Calculated properties

1. gaseous ScO(OH), name: hydroxooxoscandium: ωB97M-V//ωB97X-D3(BJ) proportion of Sc 4s character in the extra electron's orbital in the optimised anion structure 59 %, proportion of Sc 3d character in the extra electron's orbital in the optimised anion structure 8 %, excess-electron MO fraction outside the free atoms' occupied AO shells (optimized anion) 30 %, root-mean-square radius of the excess electron's orbital at the optimized anion geometry 2.6 Å
2. gaseous Sc(OMe)2, name: dimethoxoscandium: ωB97M-V//ωB97X-D3(BJ) proportion of Sc 4s character in the extra electron's orbital in the optimised anion structure 64 %, proportion of Sc 3d character in the extra electron's orbital in the optimised anion structure 18 %, excess-electron MO fraction outside the free atoms' occupied AO shells (optimized anion) 16 %, root-mean-square radius of the excess electron's orbital at the optimized anion geometry 2.6 Å